compound & space group & method & remark & heat of formation [eV/atom] \\
\hline
titanium indium germanide Ti$_{2}$InGe & P6$_{3}$/mmc, hexagonal & PW91 & doubtful: it includes the strain energy of another functional's geometry & -0.19 \\